First-principles data

bare Mo(110), surface Mo atom (bonded to 10 Mo, and to O of the adsorbate; 0.1 Å above the adsorbate-free surface's top heavy atom; one of 2 alike) beside intact adsorbed iPrOH, coverage 0.89 per nm² | r²SCAN ΔSCF on r²SCAN+rVV10 geometries | EB(Mo 3d5/2) (EF = 0, calibrated to one experimental line) 227.81 eV | XPS chemical shift of Mo 3d5/2 from the substrate component -0.09 eV | ΔBE_initial(Mo 3d5/2) vs. substrate peak 0.05 eV | final-state (screening) contribution to the Mo 3d5/2 binding energy shift from the substrate line -0.14 eV
bare (10-10) face of GaN, Mo atom (in Cl2MoO2; bonded to 2 O and 2 Cl, and to N of the surface) of reacted MoO2Cl2 (split into ClMoO2 (on Ga and N) and Cl (on Ga)), coverage 1.01 per nm² | PBEsol ΔSCF on r²SCAN+rVV10 geometries (remark: its lab check passed, but had no case like this; its calibration, in a metal, may not carry over; other products may be lower; less sure, as electrons probably drifted into a level that the hole pulls down; functionals disagree widely; less sure for a transition metal in a compound) | Mo 3d5/2 BE (vs. E_vac of the adsorbate-free surface, one-point calibration to experiment) 236.34 eV
am-SiO2 with a surface OH concentration of 4.1 per nm², Mo atom (in C8H18MoN2; bonded to 2 N, and to 2 O of the surface) of the adsorbed product of the step O-H* + O-Mo(NtBu)2(NMe2)* → (O)2Mo(NtBu)2* + HNMe2 (earlier: Mo(NtBu)2(NMe2)2 binds at O-H and loses NMe2 as HNMe2), coverage 0.69 per nm² | HSE06 ΔSCF on r²SCAN+rVV10 geometries (remark: its lab check passed, but had no case like this; one small patch, and a learned potential made the glass; the surface is metastable, as it has a lower form; its calibration, in a metal, may not carry over; the product may have lower forms; less sure for a transition metal in a compound) | Mo 3d5/2 BE (vs. E_vac of the adsorbate-free surface, one-point calibration to experiment) 237.40 eV
TiN(111), with a full layer of NH in the places of the next N, Mo atom (in ClMoO2; bonded to 2 O and Cl, and to N of the surface) of the adsorbed product of the step N-H* + MoO2Cl2 → N-MoO2Cl* + HCl, coverage 1.08 per nm² | r²SCAN ΔSCF on r²SCAN+rVV10 geometries (remark: its lab check passed, but had no case like this; an idealized termination; its calibration, in a metal, may not carry over; the product may have lower forms; less sure for a transition metal in a compound) | EB(Mo 3d5/2) (EF = 0, calibrated to one experimental line) 230.54 eV
W(110) (clean surface), Mo atom (in Cl3Mo; bonded to 3 Cl, and to 4 W of the surface) of the adsorbed product of the step MoCl4* → MoCl3* + Cl* (earlier: MoCl5 dissociates at its bond to Cl), coverage 0.88 per nm² | r²SCAN ΔSCF on r²SCAN+rVV10 geometries (remark: its lab check passed, but had no case like this; its calibration, in a metal, may not carry over; the product may have lower forms; less sure for a transition metal in a compound) | EB(Mo 3d5/2) (EF = 0, calibrated to one experimental line) 227.62 eV
bare Co(0001), Mo atom (in MoO2; bonded to 2 O, and to 3 Co of the surface) of the adsorbed product of the step MoO2Cl* → MoO2* + Cl* (earlier: MoO2Cl2 dissociates at its bond to Cl), coverage 1.19 per nm² | PBEsol ΔSCF on r²SCAN+rVV10 geometries (remark: its lab check passed, but had no case like this; its calibration, in a metal, may not carry over; the product may have lower forms; less sure for a transition metal in a compound) | EB(Mo 3d5/2) (EF = 0, calibrated to one experimental line) 228.45 eV
am-InGaZnO4 with a surface OH concentration of 6.9 per nm², Mo atom (bonded to 6 F, and to O of the surface) of intact adsorbed MoF6, coverage 0.86 per nm² | r²SCAN ΔSCF on r²SCAN+rVV10 geometries (remark: its lab check passed, but had no case like this; one small patch, and a learned potential made the glass; the surface is metastable, as it has a lower form; its calibration, in a metal, may not carry over; at best metastable, as a reacted form is lower; a bond of the surface opens; less sure, as electrons probably drifted into a level that the hole pulls down; functionals disagree widely; less sure for a transition metal in a compound) | Mo 3d5/2 BE (vs. E_vac of the adsorbate-free surface, one-point calibration to experiment) 238.89 eV
Cu(100) (clean surface), Mo atom (in ClMoO2; bonded to 2 O and Cl, and to Cu of the surface) of reacted MoO2Cl2 (split into ClMoO2 (on Cu) and Cl (on Cu)), coverage 0.99 per nm² | r²SCAN ΔSCF on r²SCAN+rVV10 geometries (remark: its lab check passed, but had no case like this; its calibration, in a metal, may not carry over; other products may be lower; less sure for a transition metal in a compound) | EB(Mo 3d5/2) (EF = 0, calibrated to one experimental line) 229.35 eV
clean rutile SnO2(110), Mo atom (in ClMoO2; bonded to 2 O and Cl, and to 3 O of the surface) of the adsorbed product of the step MoO2Cl2 → MoO2Cl* + Cl*, coverage 0.78 per nm² | PBEsol ΔSCF on r²SCAN+rVV10 geometries (remark: its lab check passed, but had no case like this; its calibration, in a metal, may not carry over; the product may have lower forms; less sure, as electrons probably drifted into a level that the hole pulls down; functionals disagree widely; less sure for a transition metal in a compound) | Mo 3d5/2 BE (vs. E_vac of the adsorbate-free surface, one-point calibration to experiment) 238.30 eV
Ru(0001) (clean surface), Mo atom (in F5Mo; bonded to 5 F, and to Ru of the surface) of the adsorbed product of the step MoF6 → MoF5* + F*, coverage 0.99 per nm² | PBEsol ΔSCF on r²SCAN+rVV10 geometries (remark: its lab check passed, but had no case like this; its calibration, in a metal, may not carry over; the product may have lower forms; less sure for a transition metal in a compound) | EB(Mo 3d5/2) (EF = 0, calibrated to one experimental line) 229.87 eV
bare α-Al2O3(0001), Mo atom (in Cl4Mo; bonded to 4 Cl, and to 3 O of the surface) of the adsorbed product of the step MoCl5 → MoCl4* + Cl*, coverage 0.73 per nm² | r²SCAN ΔSCF on r²SCAN+rVV10 geometries (remark: its lab check passed, but had no case like this; its calibration, in a metal, may not carry over; the product may have lower forms; less sure, as electrons probably drifted into a level that the hole pulls down; about the mean of a spin-split line; functionals disagree widely; less sure for a transition metal in a compound) | Mo 3d5/2 BE (vs. E_vac of the adsorbate-free surface, one-point calibration to experiment) 236.90 eV